DFT results

DFT (r2SCAN) predicts that rhombohedral FrIF₂ (R-3m) has a me* of 0.86 m_e.